- shorted MIM capacitor with a wurtzite Al0.67Sc0.33N(0001) dielectric and Pt(111) electrodes, 8 cation planes thick, ordered alloy with zigzag chains of the rarer cation, fcc Pt strained to fit the film, abrupt single-domain model, with Sc in place of all the outermost cations at its top interface, at the top electrode: LDA on r2SCAN+rVV10 geometries (remark: the same calculation in r2SCAN+rVV10 missed its lab check; a band edge may be pinned at the Fermi level; includes any change in the interface's bonding) electron barrier change ΔΦn upon polarization switching (away from the electrode minus toward it) -0.68 eV
- a shorted capacitor of polar (Pca21) HfO2 (111) between Ru(0001) electrodes, 6 cation planes thick, hcp Ru strained to fit the film, abrupt single-domain model, polarization counted from cubic fluorite, with 1/2 O removed and 1/2 N added for each outermost cation at its top interface, at the top electrode: TASK on r2SCAN+rVV10 geometries (remark: the same calculation in r2SCAN+rVV10 missed its lab check; includes any change in the interface's bonding) electron barrier change ΔΦn upon polarization switching (away from the electrode minus toward it) 0.12 eV
- shorted metal-ferroelectric-metal structure of Pca2_1 Hf0.5Zr0.5O2(001) with W(110) as top and bottom electrodes, 8 cation planes thick, ordered alloy, bcc W strained to fit the film, abrupt single-domain model, polarization counted from cubic fluorite, with Mg in place of all the outermost cations and 1 O removed for each outermost cation at its top interface, at the top electrode: PBEsol with a finer k-mesh on r2SCAN+rVV10 geometries (remark: the same calculation in r2SCAN+rVV10 missed its lab check; includes any change in the interface's bonding) electron barrier change ΔΦn upon polarization switching (away from the electrode minus toward it) 0.30 eV
- shorted metal-ferroelectric-metal structure of Pca2_1 Hf0.5Zr0.5O2(001) with Mo(110) as top and bottom electrodes, 8 cation planes thick, ordered alloy, bcc Mo strained to fit the film, abrupt single-domain model, polarization counted from cubic fluorite, with Mg in place of all the outermost cations and 1 O removed for each outermost cation at its top interface, at the bottom electrode: LDA on r2SCAN+rVV10 geometries (remark: the same calculation in r2SCAN+rVV10 missed its lab check; includes any change in the interface's bonding) electron barrier change ΔΦn upon polarization switching (away from the electrode minus toward it) 0.29 eV
- TiN/o-Hf0.5Zr0.5O2/TiN stack in short circuit ((001)-oriented Pca2_1 film, Ti-terminated (111) electrodes), 10-cation-layer ordered-alloy film, NaCl-type TiN coherently strained to it, single domain, atomically abrupt interfaces, cubic fluorite as the polarization reference: TASK on r2SCAN+rVV10 geometries (remark: the same calculation in r2SCAN+rVV10 missed its lab check; includes any change in the interface's bonding) electron barrier change ΔΦn upon polarization switching (away from the electrode minus toward it) 0.61 eV
- shorted metal-ferroelectric-metal structure of Pca2_1 Hf0.5Zr0.5O2(111) with Ru(0001) as top and bottom electrodes, 6 cation planes thick, ordered alloy, hcp Ru strained to fit the film, abrupt single-domain model, polarization counted from cubic fluorite, with Al in place of the metal of the electrode's first plane at its top interface, at the bottom electrode: TASK on r2SCAN+rVV10 geometries (remark: the same calculation in r2SCAN+rVV10 missed its lab check; includes any change in the interface's bonding) electron barrier change ΔΦn upon polarization switching (away from the electrode minus toward it) -0.32 eV